| Crystal | Case | Method | Remark | Result |
|---|---|---|---|---|
| monoclinic Ga2O3 | Be_Ga–Ca_Ga pair, charge -1, spin 1/2, on the Ga site with 4 O at a mean 1.84 Å and the Ga site with 6 O at a mean 2.00 Å, about C1 symmetry, nucleus: Ga with 6 O at 1.92 to 2.08 Å, 4.0 Å from the atom with the most spin | r2SCAN on HSE06 geometries | - | e²qQ/h for ⁶⁹Ga 9.83 MHz; integrated spin magnetization in the atom's Voronoi volume 0.000 electrons |
| amorphous La2Si2O7 network | one Ar atom, diffusion bottleneck in a single cell, its center 1.72 Å from the closest atom of the guest-free glass, closest contact d(Ar–O) = 2.69 Å | rev-vdW-DF2 on r2SCAN+rVV10 geometries | not checked against measurements; a learned potential made the glass; bonds of the glass change; what the saddle joins is unconfirmed; the top is approximate, as no saddle converged | activation energy of permeability (peak of the lowest-barrier path across the glass, gas-phase reference) 2.77 eV; energy barrier for diffusion along the easiest path through the glass (highest point minus lowest-energy site) 2.81 eV |